First-principles data

compound & symmetry & functional & high-frequency dielectric constant ε∞ & ionic permittivity & refractive index n & birefringence Δn & normal-incidence reflectance below the band gap & electronic contribution to the polarizability [Å³ per formula unit] \\
\hline
tetragonal ZnHfN2 & I-42d, No. 122 & DFT-r2SCAN & 6.26 & 5.11 & 2.50 & 0.060 & 0.184 & 8.17 \\